Computed values

According to r2SCAN with semicore states, the 24 Zn atoms in a-InGaZnO4 (low density, 4.75 g/cc) (defect-free, quenched sample 5) (remark: such values missed their lab check; a learned potential made the glass) has a mean absolute ⁶⁷Zn quadrupolar coupling constant C_Q over all sites of 24.9 MHz and an average absolute nuclear quadrupole coupling constant (C_Q) of ⁶⁷Zn for the 23 sites with 4-fold oxygen coordination of 23.8 MHz.